1. Pt<sub>3</sub>Ir (Pm-3m, cubic): DFT-PBEsol DOS within ~0.4 eV of E<sub>F</sub> 1.406 states/eV per atom, Voigt–Reuss–Hill shear modulus 110.3 GPa, VRH-averaged elastic modulus E 296.3 GPa, frequency of the highest optical mode at Γ in the computed cell 196.6 cm⁻¹, enthalpy of mixing ΔH<sub>mix</sub> with respect to pure Fm-3m platinum and Fm-3m iridium 77.31 meV per atom, Poisson's ratio (Hill) 0.343
2. rocksalt hafnium(IV) carbide (Fm-3m, cubic): DFT-r2SCAN DOS within ~0.4 eV of E<sub>F</sub> 0.125 states/eV per atom
3. CsCl-type AgSc: WC DOS within ~0.4 eV of E<sub>F</sub> 1.027 states/eV per atom
4. GaRu (R-3m, rhombohedral): DFT (LDA) DOS within ~0.4 eV of E<sub>F</sub> 0.779 states/eV per atom
5. AgAl (P4/mmm, tetragonal): DFT (LDA) DOS within ~0.4 eV of E<sub>F</sub> 0.358 states/eV per atom, enthalpy of mixing ΔH<sub>mix</sub> with respect to pure Fm-3m aluminum and Fm-3m silver -51.88 meV per atom
6. rocksalt tantalum(IV) carbide: DFT-PBE DOS within ~0.4 eV of E<sub>F</sub> 0.305 states/eV per atom
7. β-lithium aluminide (Fd-3m, cubic): DFT (LDA) DOS within ~0.4 eV of E<sub>F</sub> 0.182 states/eV per atom
8. elemental lithium (Im-3m, cubic): DFT-r2SCAN DOS within ~0.4 eV of E<sub>F</sub> 0.445 states/eV per atom
9. fcc metallic silver: DFT (LDA) DOS within ~0.4 eV of E<sub>F</sub> 0.270 states/eV per atom
10. Ru<sub>4</sub>YLaSi<sub>4</sub> (Cmmm, orthorhombic): DFT (LDA) DOS within ~0.4 eV of E<sub>F</sub> 0.493 states/eV per atom, frequency of the highest optical mode at Γ in the computed cell 406.7 cm⁻¹
11. L12 ZnPt<sub>3</sub> (Pm-3m, cubic): DFT-PBEsol DOS within ~0.4 eV of E<sub>F</sub> 0.762 states/eV per atom
12. ScZr<sub>2</sub>B<sub>6</sub> (R-3m, rhombohedral): DFT (LDA) DOS within ~0.4 eV of E<sub>F</sub> 0.181 states/eV per atom, Voigt–Reuss–Hill shear modulus 241.4 GPa, VRH-averaged elastic modulus E 545.2 GPa, frequency of the highest optical mode at Γ in the computed cell 807.2 cm⁻¹, mixing energy relative to ZrB<sub>2</sub> and ScB<sub>2</sub> in the P6/mmm structure -10.46 meV per atom, Poisson's ratio (Hill) 0.129